DFT results

Q: What does r²SCAN give for a complex of C at the O position and La at the Hf position (C_{O}–La_{Hf}) in HZO (HfZrO4) in Pc, #7 (polar orthorhombic phase, Hf and Zr in alternate (001) planes, charge -1, on the O site with 2 Hf at 2.12 to 2.24 Å and 2 Zr at 2.15 to 2.26 Å) (remark: such values missed their lab check, which had only other elements)?
A: The initial-state chemical shift of the zirconium 3d binding energy for one atom 2.6 Å from the centre of the defect, referenced to the perfect lattice is -1.00 eV, the initial-state chemical shift of the zirconium 3d binding energy for one atom 2.8 Å from the centre of the defect, referenced to the perfect lattice is -0.40 eV and the initial-state chemical shift of the zirconium 3d binding energy for one atom 4.9 Å from the centre of the defect, referenced to the perfect lattice is 0.39 eV.